Calculated properties

Crystal & Space group & System & Theory & Remark & Result \\
\hline
Ba1 La1 Mg1 Nb1 O6 & F-43m & - & r2SCAN & - & average high-frequency dielectric constant ε_∞ 4.66 \\
Ga1 O6 Sb1 Zn2 & R3 & for T = 300 K & r2SCAN & - & κ_ph 7.0 W m⁻¹ K⁻¹; phonon thermal conductivity of the isotopically pure crystal 7.0 W m⁻¹ K⁻¹; κ_L at 100 nm grain size 4.3 W m⁻¹ K⁻¹; lattice thermal diffusivity 2.3 mm²/s; heat capacity at constant volume (C_v) 3.04 MJ/(m³ K); anharmonic phonon line width in % of frequency (heat-capacity-weighted average) 2.4 \\
CaAg4Zn2 & I4/mmm & - & r2SCAN & - & ρ_a(300 K) 13 micro-ohm cm; c-axis resistivity at room temperature 11 micro-ohm cm \\
Ba1 Ca1 Li2 P2 & P-3m1 & for T = 300 K & r2SCAN & - & percentage ratio of third-order to harmonic forces under classical thermal sampling 16; Γ_4ph as a percentage of Γ_total for heat-carrying phonons 20; percent of lattice heat conduction due to interband phonon tunneling 11 \\
Pa1 S8 Sc3 Tl3 & R-3m & for T = 600 K & r2SCAN+rVV10 & - & percentage ratio of third-order to harmonic forces under classical thermal sampling 26; Γ_4ph as a percentage of Γ_total for heat-carrying phonons 28; percent of lattice heat conduction due to interband phonon tunneling 33 \\
N3 P1 Sr2 & Cmce & holes & HSE06 + spin-orbit coupling & - & thermoelectric power (TEP) at room temperature with doping of 1e+18 per cubic centimetre 532 uV/K; thermoelectric power (TEP) at room temperature with doping of 1e+19 per cubic centimetre 336 uV/K; thermoelectric power (TEP) at room temperature with doping of 1e+20 per cubic centimetre 161 uV/K; thermoelectric power (TEP) at room temperature with doping of 1e+21 per cubic centimetre 59 uV/K \\
CsV3O8 & P21/m & at 600 K & r2SCAN & - & κ_lat (a axis) 1.4 W m⁻¹ K⁻¹; κ_ph ∥ b 1.4 W m⁻¹ K⁻¹; lattice thermal conductivity along [001] 0.61 W m⁻¹ K⁻¹ \\
Al1 S5 Sc1 Sr2 & Cmc2_1 & - & r2SCAN & - & phonon contribution to the Helmholtz free energy (T = 50 K) 39 meV per atom; phonon contribution to the Helmholtz free energy (T = 100 K) 36 meV per atom; phonon contribution to the Helmholtz free energy (T = 200 K) 21 meV per atom; phonon contribution to the Helmholtz free energy (T = 298 K) -5 meV per atom; phonon contribution to the Helmholtz free energy (T = 600 K) -124 meV per atom; phonon contribution to the Helmholtz free energy (T = 1000 K) -341 meV per atom \\
O9 Sr1 V4 & P4/n & for T = 300 K & r2SCAN+U & - & median heat-carrier speed in the least thermally conductive direction 1.9 km/s; median lifetime of the phonons responsible for heat conduction along the hardest heat-flow direction 10 ps \\
C1 O3 Sn1 & Pnma & - & r2SCAN+rVV10 & has imaginary modes; without LO-TO splitting & highest Γ-point phonon frequency 1499 cm^-1 \\
Bi1 N1 O5 Sr1 & Cm & holes & HSE06 + spin-orbit coupling & - & thermoelectric power (TEP) at 900 K with doping of 1e+18 per cubic centimetre 730 uV/K; thermoelectric power (TEP) at 900 K with doping of 1e+19 per cubic centimetre 532 uV/K; thermoelectric power (TEP) at 900 K with doping of 1e+20 per cubic centimetre 334 uV/K; thermoelectric power (TEP) at 900 K with doping of 1e+21 per cubic centimetre 146 uV/K \\
Hf1 Pd4 Sb4 Zr2 & I-42m & for T = 300 K & r2SCAN & - & κ_ph 7.2 W m⁻¹ K⁻¹; phonon thermal conductivity of the isotopically pure crystal 7.3 W m⁻¹ K⁻¹; κ_L at 100 nm grain size 3.7 W m⁻¹ K⁻¹; lattice thermal diffusivity 4.1 mm²/s; heat capacity at constant volume (C_v) 1.74 MJ/(m³ K); anharmonic phonon line width in % of frequency (heat-capacity-weighted average) 0.57 \\